First-principles data

| crystal | symmetry | theory | ΘD (elastic) [K] |
|---|---|---|---|
| HfZn2Si (hafnium zinc silicide) | P4/mmm, tetragonal | PBEsol | 371.1 |
| CsYIn2Br6 (cesium yttrium indium bromide) | R3, rhombohedral | HISS | 69.25 |
| Mg2HgZn2Se5 (magnesium mercury zinc selenide) | R3m, rhombohedral | PBEsol | 211.8 |
| KLiTe (potassium lithium telluride) | P6_3/mmc, hexagonal | LDA | 233.8 |
| Sc3In2GaN6 (scandium indium gallium nitride) | P3m1, trigonal | PBEsol | 429.9 |
| ZnGeN2 | I-42d | N12 | 604.7 |
| Al2PBi | I-42d, tetragonal | PBEsol | 294.4 |
| KSr2AsO | P4/mmm, tetragonal | PBEsol | 325.4 |
| InGa4As4Sb | Imm2, orthorhombic | PET-MAD-S 1.6 (machine-learned potential) | 287.3 |
| In4SSe | C2/m, monoclinic | r2SCAN+rVV10 | 194.7 |
| MgAl2SeS2Te | P1, triclinic | PBEsol | 269.5 |
| intermetallic Nb3Mo3RuIr | Pmm2, orthorhombic | PBEsol | 406.4 |
| intermetallic V2In | I4/mmm, tetragonal | PBEsol | 454.3 |
| BaAuGe3 (barium gold germanide) | I4mm, tetragonal | PBEsol | 247.8 |
| AgAuAlAsS4 | P1, triclinic | MACE-MPA-0+D3(BJ) (machine-learned potential) | 195.7 |
| Ta2NbN3 | Ima2 | PBEsol | 579.9 |